Computed values

Formula, System, Method, DOS near EF (about ±0.2 eV) [states/eV per atom], Spin polarisation in the vicinity of the Fermi level [%], Maximum local spin moment [μ_B]
PtNi₂, "(110) film, about 8 Å thick ({100} on the underlying cubic axes)", PBEsol, 1.714, -63.27, 0.712